First-principles data

cubic AlAs (aluminum arsenide) (space group #216), perfect screw dislocation, Burgers vector 1/2⟨110⟩, line along ⟨110⟩, core structure: shuffle set, in the middle of a six-membered ring, dipole array with cores 20 Å apart; dielectric-dependent r2SCAN hybrid on r2SCAN geometries (remark: the same calculation in HSE06 missed its lab check); highest filled level above the bulk valence band (with a bulk gap of 2.35 eV) 0.26 eV; lowest empty level above the bulk valence band (with a bulk gap of 2.35 eV) 2.20 eV